Calculated properties

1. cubic BaF2 (space group Fm-3m), at 7.5 GPa: LDA (VWN) (remark: doubtful) hole conductivity effective mass (directional harmonic mean) 2.955 m_e
2. InB2N3 (space group P3m1): DFT-LDA hole conductivity effective mass (directional harmonic mean) 0.571 m_e, Voigt–Reuss–Hill shear modulus 122.0 GPa, Young's modulus E in the Hill approximation 313.7 GPa, elastic stiffness constant C11 361.4 GPa, elastic stiffness constant C12 168.1 GPa